DFT results

CH3C(C)CHC(C)CH3* → CH3C(C)CH* + CH3CC* on CN-precovered Ru(0001) (2.0 CN/nm²), 1.02 nm² surface supercell; RPBE//rev-vdW-DF2 (remark: not checked against measurements); reaction energy E_rxn, non-interacting separate adsorbates 0.41 eV
clean molybdenum (110) surface, reaction SiMe3(NEt2) → C7H18NSi* + H* (by C-H scission; SiMe3(NEt2) = (diethylamino)trimethylsilane), 1.12 nm² surface unit cell; r²SCAN+rVV10 (remark: not checked against measurements); ΔE_r for forming the adsorbed products from the non-interacting reactants -1.85 eV